Computed values

gas-phase reaction HfCl4 + Si(NH2)4 → Hf(NH2)Cl3 + SiCl(NH2)3, second reactant: a molecular model of an amino group; surface modeled: silicon nitride; r2SCAN-D4//ωB97X-D3(BJ) (remark: not checked against measurements; the pair has a much lower bound form, so the molecule may stay on the site instead); Δ<sub>r</sub>H(298 K): 35.3 kJ/mol
gas-phase reaction ZrCl3(StBu) → ZrCl3(SH) + Me2C=CH2; ωB97M(2)//PBE0-D3(BJ) (remark: not checked against measurements); ΔH<sub>rxn</sub> at 298 K: 83.4 kJ/mol
gas-phase reaction Sb(NHMe)3 → SbH(NHMe)2 + HN=CH2; r2SCAN-D4//PBE0-D3(BJ) (remark: not checked against measurements); ΔH<sub>rxn</sub> at 298 K: 126.7 kJ/mol
gas-phase reaction HfCpCl3 + SiH(OSiH3)3 → HfHCl3 + Si(OSiH3)3(cyclo[CHCHCHCHCH]), second reactant: a molecular model of a hydride; surface modeled: silica; r2SCAN-D4//ωB97X-D3(BJ) (remark: not checked against measurements); Δ<sub>r</sub>H(298 K): 174.7 kJ/mol